| crystal | symmetry | functional | result |
|---|---|---|---|
| YScIn2Te4 | P2/m | r2SCAN+rVV10 | formation energy -1.06 eV/atom |
| Y5P4Se | C2/m | DFT (r2SCAN) | unscreened plasma energy of free electrons 3.61 eV; least unscreened plasma energy over polarisations 3.48 eV; lowest plasmon 1.14 eV; width of clear window above plasmon 0.52 eV; sunlight absorbed by an opaque piece 64 %; daylight through a 10 nm film 47 % |